Computed values

β-gallia, complex of Hf replacing Ga and a Ga monovacancy, on the Ga site with 4 O neighbours at a mean 1.84 Å and the Ga site with 4 O neighbours at a mean 1.84 Å, net spin 1 μB at charge -1 and 0 μB at charge -2, in a metastable form at charge -2 by HISS (remark: it has rearranged away from the named sites; one charge is never the lowest (negative U); such values missed their lab check) -> relaxation energy (charge -1, from the geometry of charge -2) 1.41 eV, Huang Rhys factor (charge -1, from the geometry of charge -2) 36, effective phonon energy (charge -1, along the -1/-2 configuration coordinate) 34 meV, relaxation energy (charge -2, from the geometry of charge -1) 1.46 eV, Huang Rhys factor (charge -2, from the geometry of charge -1) 34, effective phonon energy (charge -2, along the -1/-2 configuration coordinate) 38 meV